Calculations on PtCoGe4(11-20) surface in R-3m (4.1 Å film) with r2SCAN+rVV10 yield a D(E) averaged from about 0.2 eV below to about 0.2 eV above EF of 0.510 states/eV per atom. Calculations on a (11-20) surface slab of SnNi (about 14 Å thick, with Ge for the outermost Sn) with LDA yield a work function φ of 4.54 eV. Calculations on ZnBeS2(110) surface in I-42d (7.2 Å film) with LDA yield an ionisation energy of 6.57 eV. With r2SCAN, we obtain for a neutral Pd vacancy (site 1 of 4) in Pd9CuIn2 in P4/mmm (24-atom cell) a D(E) averaged from about 0.4 eV below to about 0.4 eV above EF of 0.727 states/eV per atom. Calculations on a neutral vacant Ti site (site 1 of 2) in Rh3Ir3Ti2 in P-6m2 (24-atom cell, from the pure elements) with r2SCAN+rVV10 yield an E_f of 4.82 eV. With optPBE-vdW, we obtain for Cl substituting for S (site 2 of 4) in a sheet of ZrHf4S8Te2 (1 in 24) a work function φ of 5.12 eV. Calculations on Cu substituting for Au (site 2 of 3) in Au3V2 in P4/nmm (1 in 24) with PBEsol (remark: not the ground state) yield an a of 3.278 angstrom, a unit-cell parameter c of 14.35 angstrom, an average distance from the dopant site to its 14 nearest neighbors of 2.873 angstrom and a volumetric strain based on volume per atom of -0.873 %. Calculations on ordered Mg0.5Zn0.5Te(010) surface in Pna21 (4.4 Å film) with HSE06 yield a theoretical bandgap of 3.72 eV. Calculations on Nb4TiGe3(101) surface in I4/mcm (11.2 Å film) with PBEsol yield a D(E) averaged from about 0.2 eV below to about 0.2 eV above EF of 0.722 states/eV per atom. With PBEsol, we obtain for the (001) surface of InAlSe2 in C2/c (22.1 Å film) a surface energy of 0.49 J/m2. Calculations on a neutral Ru-on-Ga antisite in GaNiRuMn in F-43m (32-atom cell, from the pure elements) with PBEsol (remark: doubtful: the cells may be in different spin or electronic states, so their differences needn't come from the stated change) yield an E_f of 2.56 eV. Calculations on Pb substituting for Ge (next to 6 Fe and 3 Mn) in FeMnGe in P31m (1 in 9) with r2SCAN yield a D(E) averaged from about 0.4 eV below to about 0.4 eV above EF of 0.518 states/eV per atom, a degree of spin polarisation around EF of -52.75 % and a maximum site-projected spin moment of 3.463 Bohr magnetons. Calculations on Hf2IrAl3 in P63/mmc with PET-OMat-S (machine-learned potential) (remark: without LO-TO splitting) yield an ω_max(Γ) of 484 cm⁻¹. Calculations on a neutral vacant Ti site (next to 1 C and 5 N) in CrTi4CN4 in C2/m (30-atom cell) with r2SCAN (remark: not the ground state) yield a degree of spin polarisation around EF of -10.18 %, a total spin magnetic moment of the cell of 6.074 Bohr magnetons and a maximum site-projected spin moment of 2.313 Bohr magnetons. With LAK, we obtain for scandium niobate in I41/a an electron band mass of 1.89 m_e. With HISS, we obtain for VNb4ZrN6 in R3 a D(E) averaged from about 0.4 eV below to about 0.4 eV above EF of 0.232 states/eV per atom.